r²SCAN with HSE06 band edges predicts that a V_Be center in cubic Cd3BeS4 in P-43m (in the growth that favours it most) (remark: further charges may be stable) has a defect formation energy at the valence band maximum (q = +4) of 0.52 eV, a defect formation energy at the valence band maximum (q = +3) of 0.70 eV, a defect formation energy at the valence band maximum (q = +2) of 0.79 eV, a defect formation energy at the valence band maximum (q = 0) of 2.56 eV, a defect formation energy at the valence band maximum (q = -1) of 3.24 eV and a defect formation energy at the valence band maximum (q = -2) of 4.49 eV.
r²SCAN with HSE06 band edges gives a V_Rh center in orthorhombic Ba4RhSbO8 in Cmmm (in the growth that favours it most) (remark: further charges may be stable) a defect formation energy at the valence band maximum (q = -1) of 4.92 eV and a defect formation energy at the valence band maximum (q = -3) of 5.38 eV.
r²SCAN with HSE06 band edges gives a B_Si center in c-silicon (in the growth that favours it most) a defect formation energy at the valence band maximum (q = 0) of 1.32 eV and a defect formation energy at the valence band maximum (q = -1) of 1.38 eV.
r²SCAN+rVV10 with HSE06 band edges predicts that a Zr_Hf center in monoclinic hafnium(IV) iodide in C2/c (in the growth that favours it most) has a defect formation energy at the valence band maximum (q = 0) of 0.21 eV, a defect formation energy at the valence band maximum (q = -1) of 2.86 eV and a defect formation energy at the valence band maximum (q = -2) of 6.49 eV.